Calculated properties

We ran r²SCAN+U+V on sulvanite Cu₃S₄V (element: V) and found that its mean Hubbard parameter U from r2SCAN linear-response calculations is 5.51 eV and its average metal–ligand intersite Hubbard V from linear response (r2SCAN) is 0.27 eV.